Calculated properties

formula  symmetry  case  method  remark  result
Mo<sub>2</sub>ZrSe<sub>8</sub>  C2/m  -  rev-vdW-DF2  -  D(E) averaged from about 0.4 eV below to about 0.4 eV above E<sub>F</sub> 0.585 states/eV per atom
Ru3Pd3Al5Ga  Cmm2  -  LAK  -  D(E) averaged from about 0.4 eV below to about 0.4 eV above E<sub>F</sub> 0.210 states/eV per atom
Al<sub>2</sub>CuIr<sub>2</sub>MnZr<sub>2</sub>  Fmm2  -  DFT (PBEsol)  -  D(E) averaged from about 0.4 eV below to about 0.4 eV above E<sub>F</sub> 0.547 states/eV per atom; configurational energy relative to the ordered P-4m2 structure containing 100% unlike pairs 50.23 meV per atom
Fe2RuNi2Cu  C2  spins parallel  BEEF-vdW  -  D(E) averaged from about 0.4 eV below to about 0.4 eV above E<sub>F</sub> 1.085 states/eV per atom; spin polarization P close to the Fermi level -3.84 %; maximum local spin moment 2.451 μB
Fe<sub>2</sub>Mn<sub>2</sub>Sc<sub>4</sub>Si<sub>3</sub>Ge  Pm  -1.5% biaxial strain parallel to (010)  hybrid DFT (HSE06)  -  D(E) averaged from about 0.4 eV below to about 0.4 eV above E<sub>F</sub> 0.341 states/eV per atom; spin polarization P close to the Fermi level -35.43 %; maximum local spin moment 3.915 μB
PdGe<sub>4</sub>  P3<sub>1</sub>21  -  DFT (LDA)  doubtful: the average over energy may be far from the value at the Fermi level itself, and can even change the other way  D(E) averaged from about 0.4 eV below to about 0.4 eV above E<sub>F</sub> 0.346 states/eV per atom
ordered Zr<sub>0.5</sub>Ti<sub>0.5</sub>Si<sub>2</sub>  P-1  -  hybrid DFT (HSE06)  -  D(E) averaged from about 0.4 eV below to about 0.4 eV above E<sub>F</sub> 0.203 states/eV per atom
SnGaAlZnLa  P4mm  -  DFT (r2SCAN)  -  D(E) averaged from about 0.4 eV below to about 0.4 eV above E<sub>F</sub> 0.443 states/eV per atom
Ag2ZnAsSeS3  Cm  Cm order with 67% unlike pairs  WC  -  D(E) averaged from about 0.4 eV below to about 0.4 eV above E<sub>F</sub> 0.309 states/eV per atom
PtSSe  P3m1  at 6 GPa  DFT (LDA)  -  D(E) averaged from about 0.4 eV below to about 0.4 eV above E<sub>F</sub> 0.264 states/eV per atom
Ge5Te7  C2/m  on the lattice of Ge5Se7  DFT (r2SCAN)  doubtful  D(E) averaged from about 0.4 eV below to about 0.4 eV above E<sub>F</sub> 0.426 states/eV per atom
Ti3ZnN2  P63/mmc  -  DFT (r2SCAN)  -  D(E) averaged from about 0.4 eV below to about 0.4 eV above E<sub>F</sub> 0.488 states/eV per atom